Simulation summary

[PBEsol ΔSCF on r2SCAN+rVV10 geometries] OH-terminated amorphous SiO2 (4.1 OH nm⁻²), C atom (in C8H26N4Zr; bonded to 3 H and N; one of 8 alike) of reacted Zr(NMe2)4 (turned into C8H26N4Zr (with H2 from the slab, on O)), coverage 0.69 × 10¹⁴ cm⁻² (remark: its lab check passed, but had no case like this; one small patch, and a learned potential made the glass; the surface is metastable, as it has a lower form; other products may be lower): C 1s XPS peak position on a binding-energy scale zeroed at the adsorbate-free surface's vacuum level and calibrated with one measured line = 291.34 eV
[r2SCAN ΔSCF on r2SCAN+rVV10 geometries] bare monoclinic HfO2(-111), C atom (in C5HF6O2; bonded to H and 2 C) of reacted hexafluoroacetylacetone (enol) (split into C5HF6O2 (on Hf) and H (on O)), coverage 0.76 per nm² (remark: its lab check passed, but had no case like this; other products may be lower): C 1s XPS peak position on a binding-energy scale zeroed at the adsorbate-free surface's vacuum level and calibrated with one measured line = 290.34 eV